Simulation summary

- In3GaAs2Sb2 (Amm2), biaxial ε_∥ = +1%, (010) plane: N12 calculated band gap 0.0 eV
- Rb4IrS4 (C2/m), fixed Cs4IrS4 cell: vdW-DF-cx calculated band gap 0.0 eV
- Cs2SnBrCl3I2 (Fmm2): EV93 calculated band gap 1.7 eV
- EuCo4P3 (P4/mmm), biaxial ε_∥ = +2%, (001) plane: PBEsol+SOC calculated band gap 0.0 eV
- PtTa2S2Se4 (P3m1): rev-vdW-DF2 calculated band gap 0.0 eV
- Co5In2Ni (R3m), biaxial ε_∥ = -2%, (10-10) plane: DFT (r2SCAN) calculated band gap 0.0 eV
- Co2NiSn (P4/mmm): DFT-LDA calculated band gap 0.0 eV
- Pb2HfZrO6 (Fm-3m): hybrid DFT (HSE06) calculated band gap 3.5 eV